Calculated properties

1. LuGaO3 (R-3c): DFT-r2SCAN directionally averaged hole effective mass (harmonic mean) 1.430 m_0
2. InGaAlAs3 (C2221): DFT (LDA) directionally averaged hole effective mass (harmonic mean) 0.106 m_0
3. Li2BaCaSbAs (C2/m): DFT-PBEsol (remark: doubtful: it relaxed to a cell whose proportions differ from the given one's by over 8%) directionally averaged hole effective mass (harmonic mean) 0.170 m_0, Voigt–Reuss–Hill shear modulus 30.47 GPa, Young's modulus E in the Hill approximation 72.59 GPa, largest normal-mode wavenumber at the simulation cell's Brillouin-zone center 402.4 1/cm, mixing energy relative to Li2BaCaAs2 and Li2BaCaSb2 in the P-3m1 structure 13.17 meV atom⁻¹, isotropic Poisson ratio (VRH) 0.191
4. copper(I) hexafluorophosphate (Fm-3m): DFT-PBEsol (remark: doubtful) directionally averaged hole effective mass (harmonic mean) 5.633 m_0
5. LiMgZrAu (F-43m): SCAN+rVV10 directionally averaged hole effective mass (harmonic mean) 0.314 m_0
6. LiMgGaO3 (Imm2): DFT (LDA) (remark: doubtful) directionally averaged hole effective mass (harmonic mean) 1.587 m_0
7. NaAlSnTe2Se2 (C2): DFT-PBEsol directionally averaged hole effective mass (harmonic mean) 0.409 m_0, Voigt–Reuss–Hill shear modulus 7.65 GPa, Young's modulus E in the Hill approximation 20.01 GPa, largest normal-mode wavenumber at the simulation cell's Brillouin-zone center 373.1 1/cm, mixing energy relative to NaAlSnSe4 and NaAlSnTe4 in the I-4 structure -1.727 meV atom⁻¹, isotropic Poisson ratio (VRH) 0.308
8. Cu2AlBSe4 (I-4): DFT-PBEsol directionally averaged hole effective mass (harmonic mean) 0.396 m_0, Voigt–Reuss–Hill shear modulus 38.02 GPa, Young's modulus E in the Hill approximation 99.34 GPa, c11 117.7 GPa, c12 66.69 GPa